When C on O's site next to Ca on Al's site in α-Al2O3 (space group R-3c) (charge -1, spin 1, about C1 symmetry, nucleus: O with 3 Al at 1.81 to 1.98 Å and 1 Ca at 2.27 Å, 2.71 Å from the atom with the most spin) is calculated with HSE06 hybrid DFT, the isotropic part of the ¹⁷O hyperfine tensor is -12.6 MHz, the axial component of the ¹⁷O hyperfine tensor, (A∥ − A_iso)/2 is -4.25 MHz, the oxygen-17 quadrupole coupling constant (QCC) is 3.17 MHz, the EFG asymmetry parameter η is 0.68, the Voronoi atomic spin population ρ is 0.049 electrons and the atomic s spin population ρs (PAW sphere) is 0.003 electrons.
When C on Si's site next to Sc on Si's site in 4H-SiC (space group P63mc) (4H polytype, charge -1, C1 symmetry, local vibrational mode: the 5th highest of 5, mostly of atoms other than the defect's C, in a phonon gap) is calculated with r2SCAN meta-GGA (remark: its lab check passed, but had no case like this), the ν_harm is 652 1/cm and the harmonic vibrational wavenumber after ¹²C → ¹³C isotopic substitution of the defect's C is 651 1/cm.
We ran RPBE on rescaled r2SCAN geometries on one O atom captured by the Zr monovacancy in cubic zirconium nitride (space group Fm-3m) (remark: not checked against measurements; a site further from the vacancy may bind it more) and found that its log₁₀ cv for 50% O trapping at 100 °C (cv in vacancies per host atom) is -3.0, its log₁₀ cv for 50% O trapping at 400 °C (cv in vacancies per host atom) is -2.1 and its log₁₀ cv for 50% O trapping at 800 °C (cv in vacancies per host atom) is -1.8.
When interstitial B at the Σ5 (310)[001] symmetric tilt grain boundary in fcc Cu (one B atom per 0.20 nm² of boundary, pulled along its normal at 0 K with the lateral lattice held, 40-site bicrystal 3.6 Å across at its narrowest with boundaries 12 Å apart) is calculated with r2SCAN meta-GGA, the average transverse stress at the stress maximum along the load axis, positive in tension is 13.5 GPa and the boundary shear stress at the highest normal stress is 0.0 GPa.
We ran r2SCAN on HSE06 geometries on vanadium (V, which isn't a vacancy) on Sn's site in rutile SnO2 (space group P42/mnm) (charge 0, spin 1/2, about D2h symmetry, nucleus: Sn with 6 O at 2.05 to 2.08 Å, 3.17 Å from the atom with the most spin, mean of 2 alike) (remark: the isotropic part lacks core polarization) and found that its ¹¹⁹Sn isotropic hyperfine parameter is -710 MHz and its ¹¹⁹Sn dipolar hyperfine coupling T (A∥ = a_iso + 2T) is -7.29 MHz.
We ran harmonic transition-state theory on RPBE//rev-vdW-DF2 on the reaction TaI5* → TaI4* + I* on Al-terminated Al3Ta(110) precovered with 7.2 CH3 per nm² (1.4 nm² cell) (remark: the layer has a lower arrangement that the search missed; the layer rearranges into a higher form than its reference, and a lower one may exist; only an estimate, as no saddle converged; may be too fast, as any rise to the separated fragments isn't counted; the reactant is unbound in this method, so this means little) and found that its log10(kf/s⁻¹) at 200 °C is 7.1, its log10(kf/s⁻¹) at 300 °C is 8.1 and its log10(kf/s⁻¹) at 400 °C is 8.8.
We ran DD-r2SCAN on Ca on Ga's site next to a vacancy of O in β-Ga2O3 (space group C2/m) (on the Ga site with 4 O neighbours at a mean 1.84 Å and the O site with 3 Ga neighbours at a mean 1.91 Å, net spin 1 μB at charge +2 and 0 μB at charge +1, in a metastable form at charge +1) (remark: such barriers missed their lab check, and real ones can be far lower) and found that its classical activation energy for electron capture at charge +2, from the CC diagram is 1.23 eV and its ΔEb for e⁻ capture (Marcus), initial charge state +2 is 1.40 eV.
We ran LAK with a full core hole on r2SCAN geometries on an O atom (of a hydroxyl; neighbours Ga at 1.89 Å (which has 5 O), In at 2.22 Å (6 O); H at 0.995 Å; 0.99 Å from the defect) at interstitial H (charge +1; as a hydroxyl; nearest metals Ga at 2.4 Å, Ga at 2.5 Å, In at 2.6 Å, In at 2.9 Å and In at 3.1 Å) in amorphous ternary oxide containing indium and gallium in a mole ratio of 1 to 2 (1 eV line broadening, absolute energy scale set by the measured peak of ZnO) (remark: such values missed their lab check; a learned potential made the glass) and found that its O K-edge onset energy (σ = 0.25 Mb) is 533.44 eV, its O K-edge XAS centroid (528–548 eV) is 539.76 eV, its O K-edge XAS peak position (1st of 2 peaks) is 536.6 eV and its hν at the 2nd of 2 O K-edge absorption maxima is 539.8 eV.
When near-interface V_O, SiO2 on the polar faces of Al0.25Ga0.75N (1.4 Å into the amorphous SiO2 from interface 1, the metal face, (0001), of Al0.25Ga0.75N against SiO2, at a site bonded to 1 Ga + 2 Si, Fermi level at the VBM of Al0.25Ga0.75N, against O2 molecules) is calculated with HSE06 hybrid DFT (remark: one site in one model; includes a wider rearrangement of the stack; not checked against measurements), the formation energy, charge state -1 is 8.63 eV and the formation energy, charge state -2 is 11.58 eV.
When the reaction Si-O + HBr → Si-Br + H-O of one molecule with one Si-O bond in fluorinated silicate glass (SiOF) containing 7 at.% F (Si36F8O68 cell) (for one 1.63 Å Si–O bond selected for low product energy, attacked Si coordinated by 4 O, leaving O by 2 Si, Si–O–Si angle 128°) is calculated with r2SCAN on r2SCAN+rVV10 geometries (remark: barely checked against measurements; the glass is a bond-switching model; probably about 0.2 eV too low, to judge by coupled cluster on molecules; the highest of 2 saddles), the transition-state energy relative to the gas-phase molecule and pristine glass is 2.69 eV and the barrier height from the molecule's lowest-energy configuration adjacent to the bond is 2.23 eV.
When Ge on Si's site next to a vacancy of N in beta-Si3N4 (space group P63/m) (in its lowest form at each charge) is calculated with DD-r2SCAN (remark: not checked against measurements), the V_rel (q = 0) is 1.1 Å^3.
When a Ga dangling bond with As, As, O back bonds plus an extra Cl, near the interface of Al2O3 and cation-terminated In0.5Ga0.5As(001) (in In0.5Ga0.5As, 0.3 Å from the lower cation-terminated In0.5Ga0.5As(001)/Al2O3 interface (no. 2)) is calculated with TASK (remark: one site in one model; one charge is only metastable; a lower structure may be missing; the passivant also bonds to other atoms; the same calculation in HSE06 missed its lab check), the thermodynamic charge transition level ε(0/-2) referenced to the In0.5Ga0.5As valence band maximum is 1.22 eV.
We ran r2SCAN+rVV10 on a C atom (bonded to H and 2 C, and to 3 Mo of the surface; one of 2 alike) of intact adsorbed Mo(C6H6)2 on Mo(110) (clean surface) (adsorbed at a surface density of 0.89 × 10¹⁴ per cm²) (remark: partly dissociated, with a bond stretched by over 18%) and found that its C-H bond distance is 1.11 Å, its shortest C–C bond length is 1.48 Å, its longest C–C bond length is 1.52 Å, its shortest C–Mo bond length to the surface is 2.46 Å, its d_max(C–Mo) to the surface is 2.52 Å and its z coordinate relative to the highest non-hydrogen atom of the slab without adsorbate is 1.9 Å.
When an In atom (bonded to 6 O; 2.91 Å from the defect) at interstitial H (charge -1; as a hydroxyl; nearest metals Zn at 2.6 Å, In at 2.7 Å, Ga at 2.8 Å, In at 2.9 Å and In at 2.9 Å) in amorphous indium gallium zinc oxide with an atomic ratio of In:Ga:Zn = 5:1:6 is calculated with r2SCAN meta-GGA (remark: such values missed their lab check, which had only other elements; a learned potential made the glass; it may ionize in a larger cell; metals trap two of the electrons, and in HSE06 such forms are almost never as stable as charge +1), the nuclear quadrupole interaction constant C_Q(¹¹⁵In) is 195 MHz and the EFG asymmetry parameter η is 0.61.
We ran G0W0@ωB97X-D3(BJ)//ωB97X-D3(BJ) on gaseous SeCl(OEt) (name: chloro(ethoxo)selenium) and found that its EB of occupied level 1 (numbered from the HOMO, degenerate levels grouped) is 9.0 eV, its EB of occupied level 2 (numbered from the HOMO, degenerate levels grouped) is 11.2 eV, its EB of occupied level 3 (numbered from the HOMO, degenerate levels grouped) is 11.7 eV, its EB of occupied level 4 (numbered from the HOMO, degenerate levels grouped) is 12.4 eV, its EB of occupied level 5 (numbered from the HOMO, degenerate levels grouped) is 12.7 eV and its EB of occupied level 6 (numbered from the HOMO, degenerate levels grouped) is 13.3 eV.
We ran LAK on r2SCAN geometries on an O atom (bonded to 3 In and 1 Zn; 2.96 Å from the defect) at interstitial H (charge -1; as H on metal; nearest metals Zn at 1.6 Å, Zn at 2.4 Å, In at 2.7 Å, In at 3.3 Å and In at 3.4 Å) in amorphous ternary oxide containing indium and zinc in a mole ratio of 2 to 1 (remark: such values missed their lab check; a learned potential made the glass; usually not the lowest form at this charge) and found that its C_Q (e²qQ/h) of ¹⁷O is 0.73 MHz.